{"compound": "elementary step CH3CH2OH* → CH2CH2OH* + H* on CH2CHCH2-covered Rh(111) with 3.0 preadsorbed CH2CHCH2 per nm²", "system": "simulation cell of 1.01 nm² in the surface plane", "method": "rev-vdW-DF2", "length of the breaking C-H bond in the transition state [Å]": 1.49, "absolute value of the transition-state imaginary frequency, frozen slab [1/cm]": 913, "net Bader charge on the adsorbate in the activated complex [e]": -0.08, "ΔZPE‡ (forward) [eV]": -0.14}
{"compound": "Ir(Me-amd)(CO)2* -> Ir(CH3NC(CH3)NCH2)(CO)2* + H* on Ir(111) with 6.2×10¹⁴ CN cm⁻² preadsorbed", "system": "1.61 nm² cell, Me-amd: N,N'-dimethylacetamidinate", "method": "rev-vdW-DF2", "remark": "the layer rearranges into a higher form than its reference, and a lower one may exist; the search may have missed a lower arrangement of the layer", "length of the breaking C-H bond in the transition state [Å]": 1.76, "absolute value of the transition-state imaginary frequency, frozen slab [1/cm]": 225, "net Bader charge on the adsorbate in the activated complex [e]": 1.76, "ΔZPE‡ (forward) [eV]": -0.16}
{"compound": "surface reaction (CH3)2NNH2* → CH3N(CH2)NH2* + H* over Mo(110) in the presence of 2.3 adsorbed acac groups per nm²", "system": "1.75 nm² cell, acac: acetylacetonate", "method": "rev-vdW-DF2", "remark": "the layer has a lower arrangement that the search missed", "length of the breaking C-H bond in the transition state [Å]": 1.46, "absolute value of the transition-state imaginary frequency, frozen slab [1/cm]": 1078, "net Bader charge on the adsorbate in the activated complex [e]": -0.24, "ΔZPE‡ (forward) [eV]": -0.16}